First-principles data

optB88-vdW//rev-vdW-DF2 predicts that the reaction RhCl(PF3)2* → Rh(PF3)2* + Cl* on Si-terminated MnP-type RhSi(011) (axes b < a < c) (remark: this method puts whole depositions too far uphill) has an energy change of the surface reaction, each species adsorbed on its own of -0.57 eV.